| Formula | Functional | Remark | Result |
|---|---|---|---|
| CH₃C(C)NC on Al/Co-terminated CoAl(110) | rev-vdW-DF2 | the program warned about an electronic state | nearest-neighbour C_ads–Co_surf distance 1.85 angstrom; nearest-neighbour C_ads–Al_surf distance 2.29 angstrom; length of the longest C-N bond within the adsorbed species 1.38 angstrom; longest C–C bond in the adsorbed species 1.49 angstrom; d(C–H) in the adsorbate 1.10 angstrom |
| EtCp adsorbed on Co(0001) | rev-vdW-DF2 | - | nearest-neighbour C_ads–Co_surf distance 2.01 angstrom; longest C–C bond in the adsorbed species 1.54 angstrom |
| CNH₂ on Co/Si-terminated CoSi(100) | rev-vdW-DF2 | - | nearest-neighbour C_ads–Co_surf distance 1.82 angstrom; nearest-neighbour C_ads–Si_surf distance 1.87 angstrom; d(C–N) in the adsorbate 1.32 angstrom; d(N–H) in the adsorbate 1.02 angstrom |